First-principles data

the reaction MoCp(CO)2(NO)* → MoCp(CO)2* + NO* on Mo(321) precovered with 1.8 (Cp) per nm², 1.67 nm² cell by harmonic transition-state theory on optB88-vdW//rev-vdW-DF2 (remark: the same calculation in rev-vdW-DF2 missed its lab check on clean surfaces' barriers; an adsorbed state may be short-lived; the saddle has no imaginary mode on a rigid slab; may be too fast, as any rise to the separated fragments isn't counted) → log10 of the forward rate constant in s⁻¹ (200 °C) 2.5, log10 of the forward rate constant in s⁻¹ (300 °C) 4.3, log10 of the forward rate constant in s⁻¹ (400 °C) 5.5
the reaction Al(CH3)2* + WCl6* → Al(CH3)2Cl* + WCl5* on W(110) by harmonic transition-state theory on RPBE//rev-vdW-DF2 (remark: no saddle was found on the path; further bonds break past the saddle) → log10 of the forward rate constant in s⁻¹ (200 °C, per site at unit coverages) 12.0, log10 of the forward rate constant in s⁻¹ (300 °C, per site at unit coverages) 12.1, log10 of the forward rate constant in s⁻¹ (400 °C, per site at unit coverages) 12.2, log10 of the backward rate constant in s⁻¹ (300 °C, per site at unit coverages) -12.2